Computed values

compound, case, functional, remark, result
amorphous indium-gallium oxide (1:5 In:Ga), "O atom (bonded to 1 In and 2 Ga; 2.61 Å from the defect) at an O vacancy (charge +2; the missing O was bonded to 3 Ga; nearest metals Ga at 2.2 Å, Ga at 2.3 Å, Ga at 2.3 Å, Ga at 3.4 Å and In at 3.4 Å)", LAK on r2SCAN geometries, such values missed their lab check; a learned potential made the glass, ¹⁷O quadrupolar coupling constant C_Q 4.41 MHz
amorphous In-Ga-Zn oxide (In:Ga:Zn = 2:3:1), "O atom (bonded to 2 In, 1 Ga and 1 Zn; 3.13 Å from the defect) at interstitial H (charge +1; as a hydroxyl; nearest metals Ga at 2.4 Å, Ga at 2.5 Å, Ga at 3.2 Å, Ga at 3.2 Å and In at 3.5 Å)", HSE06 on r2SCAN geometries, such values missed their lab check; a learned potential made the glass; includes a lasting rearrangement of the glass, ¹⁷O quadrupolar coupling constant C_Q -3.25 MHz
amorphous indium-zinc oxide (2:1 In:Zn), "O atom (bonded to 3 In at 2.05 to 2.14 Å), defect-free, melt-quenched sample 5", LAK on r2SCAN geometries, such values missed their lab check; a learned potential made the glass, ¹⁷O quadrupolar coupling constant C_Q 5.55 MHz
amorphous In-Ga-Zn oxide (In:Ga:Zn = 1:2:1), "O atom (bonded to 3 Ga and 1 Zn; 3.04 Å from the defect) at interstitial H (charge +1; as a hydroxyl; nearest metals Ga at 2.4 Å, Ga at 2.4 Å, Zn at 2.6 Å, Zn at 2.7 Å and In at 2.8 Å)", r²SCAN, such values missed their lab check; a learned potential made the glass, ¹⁷O quadrupolar coupling constant C_Q 3.54 MHz; EFG asymmetry parameter η 0.27
amorphous 3:2:1 indium-gallium-zinc oxide, "O atom (bonded to 1 In and 2 Ga at 1.87 to 2.07 Å), defect-free, melt-quenched sample 3", LAK on r2SCAN geometries, "such values missed their lab check; a learned potential made the glass; the sign means little, as η is near 1", ¹⁷O quadrupolar coupling constant C_Q -4.60 MHz
amorphous indium-gallium oxide (2:1 In:Ga), "O atom (bonded to 3 In; to 4 In without the defect; 3.01 Å from the defect) at interstitial H (charge -1; as a hydroxyl; nearest metals In at 2.5 Å, Ga at 2.7 Å, In at 2.8 Å, In at 2.8 Å and Ga at 2.9 Å)", HSE06 on r2SCAN geometries, "such values missed their lab check; a learned potential made the glass; it may ionize in a larger cell; metals trap two of the electrons, and in HSE06 such forms are almost never as stable as charge +1; includes a lasting rearrangement of the glass", ¹⁷O quadrupolar coupling constant C_Q 5.51 MHz
amorphous In-Ga-Zn oxide (In:Ga:Zn = 1:4:1), "O atom (bonded to 2 Ga and 1 Zn at 1.82 to 2.00 Å) (the higher in coupling of 2 such), defect-free, quenched sample 4", r2SCAN with semicore states, "such values missed their lab check; a learned potential made the glass; the sign means little, as η is near 1", ¹⁷O quadrupolar coupling constant C_Q 5.07 MHz
InGaZnO4 with an amorphous structure, "O atom (bonded to 1 In and 2 Ga; 3.04 Å from the defect) at an O vacancy with one H 2.3 Å away (charge -1; as H on metal; the missing O was bonded to 3 In and 1 Ga; the metals nearest to the vacant site are In at 1.9 Å, In at 1.9 Å, Ga at 2.1 Å, In at 2.6 Å and Ga at 3.6 Å)", LAK on r2SCAN geometries, "such values missed their lab check; a learned potential made the glass; it may ionize in a larger cell; metals trap two of the electrons, and in HSE06 such forms are almost never as stable as charge +1", ¹⁷O quadrupolar coupling constant C_Q 5.38 MHz
amorphous In-Ga oxide (In:Ga = 1:2), "O atom (bonded to 1 In and 2 Ga at 1.85 to 2.13 Å), defect-free, quenched sample 5", LAK on r2SCAN geometries, such values missed their lab check; a learned potential made the glass, ¹⁷O quadrupolar coupling constant C_Q -4.83 MHz
amorphous Ga-Zn oxide (Ga:Zn = 1:5), "O atom (bonded to 4 Zn; 3.28 Å from the defect) at an O vacancy (charge 0; the missing O was bonded to 2 Ga and 1 Zn; nearest metals Ga at 1.5 Å, Ga at 1.5 Å, Zn at 2.1 Å, Zn at 3.0 Å and Zn at 3.4 Å)", LAK on r2SCAN geometries, such values missed their lab check; a learned potential made the glass, ¹⁷O quadrupolar coupling constant C_Q 2.06 MHz
amorphous 2:1:3 indium-gallium-zinc oxide, "O atom (bonded to 2 In and 1 Ga; 2.60 Å from the defect) at an O vacancy holding two H (charge +2; as one H on metal and a hydroxyl; the missing O was bonded to 3 In and 1 Zn; nearest metals In at 2.0 Å, Zn at 2.3 Å, In at 2.4 Å, In at 2.8 Å and Zn at 2.8 Å)", HSE06 on r2SCAN geometries, such values missed their lab check; a learned potential made the glass, ¹⁷O quadrupolar coupling constant C_Q 4.61 MHz
amorphous gallium-zinc oxide (2:1 Ga:Zn), "O atom (bonded to 2 Ga and 1 Zn; 3.24 Å from the defect) at interstitial H (charge +1; as a hydroxyl; nearest metals Ga at 2.4 Å, Zn at 2.5 Å, Zn at 2.6 Å, Ga at 2.8 Å and Ga at 3.1 Å)", HSE06 on r2SCAN geometries, such values missed their lab check; a learned potential made the glass, ¹⁷O quadrupolar coupling constant C_Q 5.23 MHz
amorphous indium-zinc oxide (1:2 In:Zn), "O atom (bonded to 4 Zn; 3.81 Å from the defect) at an O vacancy with one H 2.9 Å away (charge -1; as H on metal; the missing O was bonded to 4 Zn; the metals nearest to the vacant site are Zn at 1.5 Å, Zn at 1.6 Å, Zn at 1.8 Å, Zn at 2.3 Å and Zn at 3.2 Å)", r²SCAN, "such values missed their lab check; a learned potential made the glass; it may ionize in a larger cell; metals trap two of the electrons, and in HSE06 such forms are almost never as stable as charge +1", ¹⁷O quadrupolar coupling constant C_Q 2.36 MHz; EFG asymmetry parameter η 0.23
Ga2O3 with an amorphous structure, "O atom (bonded to 3 Ga; 3.89 Å from the defect) at an O vacancy holding one H (charge +1; as H on metal; the missing O was bonded to 3 Ga; nearest metals Ga at 2.0 Å, Ga at 2.0 Å, Ga at 2.2 Å, Ga at 3.1 Å and Ga at 3.3 Å)", r²SCAN, such values missed their lab check; a learned potential made the glass, ¹⁷O quadrupolar coupling constant C_Q 6.48 MHz; EFG asymmetry parameter η 0.22
amorphous 2:1:2 indium-gallium-zinc oxide, "O atom (bonded to 2 In and 2 Zn; 3.87 Å from the defect) at an O vacancy (charge +2; the missing O was bonded to 2 In, 1 Ga and 1 Zn; nearest metals Zn at 2.0 Å, Ga at 2.5 Å, In at 2.6 Å, In at 2.7 Å and Ga at 2.8 Å)", r²SCAN, such values missed their lab check; a learned potential made the glass, ¹⁷O quadrupolar coupling constant C_Q -2.80 MHz; EFG asymmetry parameter η 0.25